DFT results

* gallium(III) arsenide (GaAs), Pt substitutional on Ga, charge -2, spin 1/2, about Cs symmetry, nucleus: As with 1 Pt at 2.42 Å and 3 Ga at 2.43 to 2.44 Å, 2.42 Å from the atom with the most spin: DD-PBE0 on HSE06 geometries (remark: the isotropic part lacks core polarization) isotropic part of the ⁷⁵As hyperfine interaction 398 MHz, b(⁷⁵As) (anisotropic hf term, A∥ = a + 2b) 46.4 MHz